Calculated properties

When OH on fluorinated hexagonal La₂O₃(0001) exposing 15.0 F per 100 Å² (coverage 0.83 per nm², intact) is calculated with r2SCAN+rVV10 (remark: one of several forms of this termination; the surface is metastable, as it has a lower form; a bond of the surface opens), the d_min(O_ads-La_surf) is 2.49 angstrom and the largest change in O-H bond length on adsorption is -0.010 angstrom.